Ta2V3CN4 (space group Amm2)
functional: revPBE
remark: doubtful: it includes the strain energy of another functional's geometry
formation energy per atom: -0.76 eV per atom

PdNi5Sn2 (space group Pmm2)
functional: PBE
formation energy per atom: -0.21 eV per atom

B2AsSb (space group Pmm2)
functional: SevenNet-0+D3(BJ) (machine-learned potential)
formation energy per atom: 0.14 eV per atom

Cd2SO (space group P4/mmm)
functional: PBE
remark: doubtful: it includes the strain energy of another functional's geometry
formation energy per atom: -0.59 eV per atom

VMo2Mn3C4 (space group Amm2)
functional: PBE
formation energy per atom: 0.16 eV per atom

WCoPtNi (space group Pmmm)
functional: PBEsol
formation energy per atom: -0.05 eV per atom

Bi2GaInO6 (space group P-6m2)
functional: PBE
remark: doubtful: it includes the strain energy of another functional's geometry
formation energy per atom: -1.33 eV per atom

TiAlP2 (space group P-4m2)
functional: TPSS
remark: doubtful: it includes the strain energy of another functional's geometry
formation energy per atom: -0.45 eV per atom